Simulation summary

## BiSb₃Te₆ [R3̄m], hole carriers
HSE06+SOC results
thermoelectric power (TEP) at room temperature with doping of 1e+18 per cubic centimetre: 338 μV/K
thermoelectric power (TEP) at room temperature with doping of 1e+19 per cubic centimetre: 274 μV/K
thermoelectric power (TEP) at room temperature with doping of 1e+20 per cubic centimetre: 110 μV/K
thermoelectric power (TEP) at room temperature with doping of 1e+21 per cubic centimetre: 23 μV/K

## Na₂Cd₃P₄O₁₄ [P1̄], hole carriers
HSE06+SOC results
remark: The holes are so heavy that they may hop rather than move in bands, which the calculation assumes
thermoelectric power (TEP) at room temperature with doping of 1e+18 per cubic centimetre: 706 μV/K
thermoelectric power (TEP) at room temperature with doping of 1e+19 per cubic centimetre: 508 μV/K
thermoelectric power (TEP) at room temperature with doping of 1e+20 per cubic centimetre: 311 μV/K
thermoelectric power (TEP) at room temperature with doping of 1e+21 per cubic centimetre: 122 μV/K